Simulation summary

According to PBE+D3(BJ), WMoSe3S (P3m1) has a volume of 19.1 Å³/atom.